Simulation summary

At the HSE06 hybrid DFT level, neutral V_Bi in BiPd6Ti (P4/mmm) (32-atom supercell) shows a near-Fermi-level density of states (DOS, window half-width ≈ 0.4 eV) of 0.316 states/eV per atom. At the r2SCAN meta-GGA level, neutral V_Si (site 1 of 2) in AgLa2Si3 (Fmmm) (24-atom supercell) shows a near-Fermi-level density of states (DOS, window half-width ≈ 0.4 eV) of 0.508 states/eV per atom. At the r2SCAN meta-GGA level, N_C (next to 2 Tc and 4 U) in TcUC2 (Pnma) (6.25% N doping) shows a near-Fermi-level density of states (DOS, window half-width ≈ 0.4 eV) of 1.225 states/eV per atom. According to DFT (PBEsol), neutral Rh_Ge in Rh5Ba2Ge4 (Fmmm) (33-atom supercell) has a near-Fermi-level density of states (DOS, window half-width ≈ 0.4 eV) of 0.449 states/eV per atom. According to HSE06 hybrid DFT, Sn3AlCu4La2 (C222) has a near-Fermi-level density of states (DOS, window half-width ≈ 0.4 eV) of 0.321 states/eV per atom. According to r2SCAN+rVV10, neutral V_Mg in Sn2YMg (I-42m) (32-atom supercell) has a near-Fermi-level density of states (DOS, window half-width ≈ 0.4 eV) of 0.327 states/eV per atom. At the MS-B86bl level, a neutral Zn-on-La antisite in LaNi3Zn2 (P6/mmm) (36-atom cell) shows a near-Fermi-level density of states (DOS, window half-width ≈ 0.4 eV) of 0.508 states/eV per atom. According to DFT (PBEsol), La_Ca in GaCaSrSi (Amm2) (site fraction 1/7) (remark: doubtful: it relaxed to a cell whose proportions differ from the given one's by over 8%) has a near-Fermi-level density of states (DOS, window half-width ≈ 0.4 eV) of 0.474 states/eV per atom. According to mBEEF, Zr_Nb in RuMoNbC (P-6m2) (site fraction 1/8) has a near-Fermi-level density of states (DOS, window half-width ≈ 0.4 eV) of 0.596 states/eV per atom. According to HSE06 hybrid DFT, GaZr4C2 (Cmcm) has a near-Fermi-level density of states (DOS, window half-width ≈ 0.4 eV) of 0.379 states/eV per atom. At the DFT (PBEsol) level, Na_Ca (5-fold site) in Au2Ca4Ge (R-3m) (25% Na doping) (remark: doubtful: the average over energy may be far from the value at the Fermi level itself, and can even change the other way) shows a near-Fermi-level density of states (DOS, window half-width ≈ 0.4 eV) of 0.369 states/eV per atom. At the MS0 level, a neutral Zn-on-Al antisite (5-fold site) in Ca2MgZn4Al3 (P-4m2) (30-atom cell) shows a near-Fermi-level density of states (DOS, window half-width ≈ 0.4 eV) of 0.422 states/eV per atom.